Computed values

| Formula | Space group | Functional | Remark | Result |
|---|---|---|---|---|
| RbK(NO3)2 | C2/c | r²SCAN | - | average QTAIM charge of Rb 0.91 e; average QTAIM charge of K 0.90 e; average QTAIM charge of N 0.88 e; average QTAIM charge of O -0.60 e |
| Hf3Al4C6 | R-3m | r²SCAN | - | Fermi-level DOS projected onto Hf 5d orbitals (per eV per Hf atom) 0.12; Fermi-level DOS projected onto Al 3p orbitals (per eV per Al atom) 0.015; Fermi-level DOS projected onto C 2p orbitals (per eV per C atom) 0.21 |
| La4Mg3Ir2 | P2/m | r²SCAN | - | C44 25.4 GPa; C55 25.2 GPa; C66 24.0 GPa; C15 1.7 GPa; C25 2.0 GPa; C35 2.0 GPa |
| BaCu3Ge2 | C2/m | r²SCAN | - | cell volume per atom 19.0 Å³/atom |
| SrNiRhAs2 | I-4m2 | r²SCAN | - | DOS at the Fermi level 0.74 per eV per atom |
| YMnInSe3 | Cmcm | r2SCAN+rVV10 | - | average QTAIM charge of Y 1.93 e; average QTAIM charge of Mn 1.00 e; average QTAIM charge of In 0.67 e; average QTAIM charge of Se -1.20 e |
| Ba2EuPuO6 | P21/c | r2SCAN shifted to the HSE06 gap | - | optical absorption edge at 1 μm⁻¹ (direct transitions only) 3.12 eV; calculated excess of the optical onset over the energy gap 0.00 eV; optical absorption edge at 10 μm⁻¹ (direct transitions only) 3.13 eV; direct absorption coefficient at 589 nm 0.00 per μm; limiting efficiency of a 0.5-micrometre-thick solar cell based on the direct absorption spectrum 2.7 % |
| Cs4Au2HBr | P2/m | r2SCAN+rVV10 | - | conduction-band effective mass 0.68 m0 |
| PbAmF7 | P21 | r²SCAN | - | zz component of the Pb electric-field-gradient tensor in its principal axis system -3.97 ×10²¹ V/m²; EFG asymmetry parameter η at the Pb site 0.98 |
| CsAcTiS4 | P21/m | r²SCAN | - | Eg (r2SCAN, no SOC) 2.64 eV |
| SrTmInBr6 | P-31c | r2SCAN+rVV10 shifted to the HSE06 gap | 4f levels left out | optical absorption edge at 1 μm⁻¹ (direct transitions only) 4.15 eV; calculated excess of the optical onset over the energy gap 0.23 eV; optical absorption edge at 10 μm⁻¹ (direct transitions only) 4.37 eV; direct absorption coefficient at 589 nm 0.00 per μm; limiting efficiency of a 0.5-micrometre-thick solar cell based on the direct absorption spectrum 0.0 % |
| TeSeO4 | Cc | r²SCAN | - | n-type DOS effective mass 2.3 m0; effective conduction band density of states (300 K) 8.8e+19 per cm³; energy separation between the two lowest conduction bands 0.08 eV; hole effective mass mh* 2.1 m0; density of states effective mass of holes 6.5 m0; effective density of states at the valence band edge at 300 K 4.2e+20 per cm³ |